Calculated properties

gaseous TiOCl2⁻, doublet, anion of: dichlorooxotitanium by ωB97X-D3(BJ) -> stockholder (Hirshfeld) charge on Ti 0.29 e, stockholder (Hirshfeld) charge on O -0.53 e, q_Hirshfeld per Cl atom -0.38 e, Ti Hirshfeld spin population 1.00, O Hirshfeld spin population -0.03, Hirshfeld Nα − Nβ for each Cl atom 0.01
gaseous TiCl(OEt)⁺, doublet, cation of: chloro(ethoxo)titanium by ωB97X-D3(BJ) -> stockholder (Hirshfeld) charge on Ti 1.01 e, stockholder (Hirshfeld) charge on Cl -0.09 e, Hirshfeld charge on the ethoxy ligand 0.07 e, Ti Hirshfeld spin population 1.01, Cl Hirshfeld spin population 0.01, Hirshfeld spin population ρs(OEt) -0.02
gaseous Ti(O)H2⁻, doublet, anion of: dihydridooxotitanium by ωB97X-D3(BJ) -> stockholder (Hirshfeld) charge on Ti 0.11 e, stockholder (Hirshfeld) charge on O -0.56 e, q_Hirshfeld per H atom -0.27 e, Ti Hirshfeld spin population 1.02, O Hirshfeld spin population -0.03, Hirshfeld Nα − Nβ for each H atom 0.00
gaseous TiEtCl3⁺, doublet, cation of: trichloro(ethyl)titanium by ωB97X-D3(BJ) -> stockholder (Hirshfeld) charge on Ti 0.54 e, Hirshfeld fragment charge of C2H5 0.45 e, q_Hirshfeld per Cl atom 0.00 e, Ti Hirshfeld spin population 0.30, Hirshfeld spin population on the ethyl ligand 0.72, Hirshfeld Nα − Nβ for each Cl atom -0.01
gaseous TiF4(AsH3)⁺, doublet, in loosely held pieces, cation of: (arsine)tetrafluorotitanium by ωB97X-D3(BJ) -> stockholder (Hirshfeld) charge on Ti 0.88 e, minimum Hirshfeld charge on a single F atom -0.21 e, maximum Hirshfeld partial charge among the F atoms -0.18 e, Ti Hirshfeld spin population 0.01, lowest Hirshfeld spin population (Nα − Nβ) on one F atom 0.00, maximum Hirshfeld net spin (α − β) at any one fluorine centre 0.05
gaseous TiF4(AsH3), name: (arsine)tetrafluorotitanium by ωB97X-D3(BJ) -> stockholder (Hirshfeld) charge on Ti 0.69 e, minimum Hirshfeld charge on a single F atom -0.23 e, maximum Hirshfeld partial charge among the F atoms -0.22 e, Hirshfeld charge on the arsine ligand 0.22 e
gaseous Ti(OiPr)2⁺, doublet, cation of: diisopropoxotitanium by ωB97X-D3(BJ) -> stockholder (Hirshfeld) charge on Ti 0.99 e, Hirshfeld charge on each isopropoxo ligand 0.00 e, Ti Hirshfeld spin population 1.01, Hirshfeld spin population on each isopropoxo ligand 0.00
gaseous TiF3(NH3)⁺, singlet, cation of: amminetrifluorotitanium by ωB97X-D3(BJ) -> stockholder (Hirshfeld) charge on Ti 0.96 e, q_Hirshfeld per F atom -0.15 e, sum of Hirshfeld atomic charges over the NH3 ligand 0.48 e
gaseous TiCp2Cl2, name: dichlorobis(cyclopentadienyl)titanium by ωB97X-D3(BJ) -> stockholder (Hirshfeld) charge on Ti 0.31 e, net charge on each Cp ligand from Hirshfeld population analysis 0.09 e, q_Hirshfeld per Cl atom -0.25 e
gaseous TiH⁻, triplet, anion of: titanium monohydride by ωB97X-D3(BJ) -> stockholder (Hirshfeld) charge on Ti -0.70 e, stockholder (Hirshfeld) charge on H -0.29 e, Ti Hirshfeld spin population 2.00, H Hirshfeld spin population 0.00
gaseous TiO(OH)2, name: dihydroxooxotitanium by ωB97X-D3(BJ) -> stockholder (Hirshfeld) charge on Ti 0.83 e, partial charge (Hirshfeld) of the lone O on central Ti -0.42 e, net Hirshfeld charge per coordinated OH group -0.20 e
gaseous TiF(NH2), name: amidofluorotitanium by ωB97X-D3(BJ) -> stockholder (Hirshfeld) charge on Ti 0.50 e, stockholder (Hirshfeld) charge on F -0.31 e, net Hirshfeld charge on the amido (NH2) group -0.19 e, Ti Hirshfeld spin population 1.97, F Hirshfeld spin population 0.02, Hirshfeld Nα − Nβ for the amido ligand 0.02
gaseous TiF4(py)⁺, doublet, in loosely held pieces, cation of: tetrafluoro(pyridine)titanium by ωB97X-D3(BJ) -> stockholder (Hirshfeld) charge on Ti 0.86 e, minimum Hirshfeld charge on a single F atom -0.22 e, maximum Hirshfeld partial charge among the F atoms -0.18 e, Ti Hirshfeld spin population 0.01, lowest Hirshfeld spin population (Nα − Nβ) on one F atom 0.00, maximum Hirshfeld net spin (α − β) at any one fluorine centre 0.01
gaseous TiCl4(NMe3), name: tetrachloro(trimethylamine)titanium by ωB97X-D3(BJ) -> stockholder (Hirshfeld) charge on Ti 0.39 e, minimum Hirshfeld charge on a single Cl atom -0.16 e, maximum Hirshfeld partial charge among the Cl atoms -0.14 e, Hirshfeld charge on the trimethylamine ligand 0.20 e
gaseous TiF4(thf), name: tetrafluoro(tetrahydrofuran)titanium by ωB97X-D3(BJ) -> stockholder (Hirshfeld) charge on Ti 0.69 e, minimum Hirshfeld charge on a single F atom -0.24 e, maximum Hirshfeld partial charge among the F atoms -0.23 e, Hirshfeld charge on the tetrahydrofuran ligand 0.25 e
gaseous Ti(OiPr)⁺, triplet, cation of: isopropoxotitanium by ωB97X-D3(BJ) -> stockholder (Hirshfeld) charge on Ti 0.98 e, Hirshfeld charge q(OiPr) 0.02 e, Ti Hirshfeld spin population 2.00, isopropoxide Hirshfeld spin population 0.00
gaseous Ti(SiMe3)Cl3, name: trichloro(trimethylsilyl)titanium by ωB97X-D3(BJ) -> stockholder (Hirshfeld) charge on Ti 0.33 e, Hirshfeld charge on the trimethylsilyl ligand 0.11 e, q_Hirshfeld per Cl atom -0.14 e
gaseous TiCl(OH)⁻, doublet, anion of: chloro(hydroxo)titanium by ωB97X-D3(BJ) -> stockholder (Hirshfeld) charge on Ti -0.27 e, stockholder (Hirshfeld) charge on Cl -0.41 e, Hirshfeld charge of the hydroxo ligand -0.32 e, Ti Hirshfeld spin population 1.01, Cl Hirshfeld spin population -0.01, unpaired spin population on the hydroxyl ligand from Hirshfeld analysis -0.01
gaseous TiCpF2⁻, triplet, anion of: (cyclopentadienyl)difluorotitanium by ωB97X-D3(BJ) (remark: a ground state's spin is unsure) -> stockholder (Hirshfeld) charge on Ti 0.20 e, Hirshfeld (stockholder) charge of coordinated cyclopentadienyl -0.39 e, q_Hirshfeld per F atom -0.40 e, Ti Hirshfeld spin population 1.69, sum of Hirshfeld atomic spin populations over the Cp ligand 0.24, Hirshfeld Nα − Nβ for each F atom 0.04
gaseous TiCl4(NH3)⁻, doublet, anion of: amminetetrachlorotitanium by ωB97X-D3(BJ) -> stockholder (Hirshfeld) charge on Ti 0.23 e, minimum Hirshfeld charge on a single Cl atom -0.36 e, maximum Hirshfeld partial charge among the Cl atoms -0.35 e, sum of Hirshfeld atomic charges over the NH3 ligand 0.17 e, Ti Hirshfeld spin population 0.90, lowest Hirshfeld spin population (Nα − Nβ) on one Cl atom 0.02
gaseous TiF(OH)2, name: fluorodihydroxotitanium by ωB97X-D3(BJ) -> stockholder (Hirshfeld) charge on Ti 0.66 e, stockholder (Hirshfeld) charge on F -0.28 e, net Hirshfeld charge per coordinated OH group -0.19 e, Ti Hirshfeld spin population 0.98, F Hirshfeld spin population 0.00, integrated spin density per hydroxyl ligand (Hirshfeld partitioning) 0.01
gaseous Ti(SiH3)Cl3⁺, doublet, rearranged, cation of: trichloro(silyl)titanium by ωB97X-D3(BJ) -> stockholder (Hirshfeld) charge on Ti 0.51 e, minimum Hirshfeld charge on a single Cl atom -0.06 e, maximum Hirshfeld partial charge among the Cl atoms 0.12 e, Ti Hirshfeld spin population 0.95, lowest Hirshfeld spin population (Nα − Nβ) on one Cl atom -0.01, maximum Hirshfeld net spin (α − β) at any one chlorine centre 0.03
gaseous TiCl3Br⁺, doublet, cation of: bromotrichlorotitanium by ωB97X-D3(BJ) -> stockholder (Hirshfeld) charge on Ti 0.53 e, minimum Hirshfeld charge on a single Cl atom 0.04 e, maximum Hirshfeld partial charge among the Cl atoms 0.09 e, stockholder (Hirshfeld) charge on Br 0.32 e, Ti Hirshfeld spin population -0.02, lowest Hirshfeld spin population (Nα − Nβ) on one Cl atom 0.01
gaseous TiCpBr, name: bromo(cyclopentadienyl)titanium by ωB97X-D3(BJ) -> stockholder (Hirshfeld) charge on Ti 0.36 e, Hirshfeld (stockholder) charge of coordinated cyclopentadienyl -0.07 e, stockholder (Hirshfeld) charge on Br -0.28 e, Ti Hirshfeld spin population 1.81, sum of Hirshfeld atomic spin populations over the Cp ligand 0.17, Br Hirshfeld spin population 0.03